Compound; Symmetry; Case; Functional; Remark; Energy of formation [eV]
Ga2BAl3N6; P31m; neutral point defect Al_Ga, 36-site supercell, all Δμ = 0 relative to the elemental phases; PBEsol; -; -1.7
Si2CGe; R3m; neutral Ge vacancy (site 1 of 2), 32-atom cell, from the pure elements; LDA; doubtful: it includes the strain energy of another functional's geometry; -0.6
GaBAs2; R3m; neutral point defect As_Ga, 28-site supercell, all Δμ = 0 relative to the elemental phases; LDA; doubtful: it includes the strain energy of another functional's geometry; 1.9
1:2 ordered perovskite Ba3MgNb2O9; -; neutral point defect V_Ba (site 1 of 2), 30-site supercell, all Δμ = 0 relative to the elemental phases; SevenNet-l3i5 (machine-learned potential); -; 8.5
ZnO; Immm; neutral point defect V_O, biaxially strained by -1% in the (110) plane, supercell of 32 atoms, oxygen-rich; PBE; -; 3.9
ordered Hf0.5Zr0.5O2; Cmmm; neutral point defect V_Hf, 24-site supercell, all Δμ = 0 relative to the elemental phases; MACE-MPA-0+D3(BJ) (machine-learned potential); -; 17.0
ordered Zr0.5Ti0.5N; R-3m; neutral point defect V_Ti, 28-site supercell, all Δμ = 0 relative to the elemental phases; PBEsol; -; 3.5
ordered AlSe0.5S0.5; P-6m2; neutral point defect V_S, 32-site supercell, all Δμ = 0 relative to the elemental phases; PBE+D3(BJ); -; 3.9
TiNbSi4; Amm2; neutral Si vacancy (site 3 of 4), 30-atom cell, from the pure elements; PBE; -; 0.4
ordered Ge1.5Si1.5N4; R3; neutral point defect V_N (next to 2 Ge and 1 Si), 28-site supercell, all Δμ = 0 relative to the elemental phases; PBEsol; doubtful; 3.4
ZnInAlO4; Imma; neutral point defect Zn_Al, 28-site supercell, all Δμ = 0 relative to the elemental phases; PBEsol; -; 5.6
ordered MgS0.8Te0.2; R-3m; neutral point defect V_Mg (site 3 of 3), 30-site supercell, all Δμ = 0 relative to the elemental phases; PBE; doubtful: it includes the strain energy of another functional's geometry; 3.0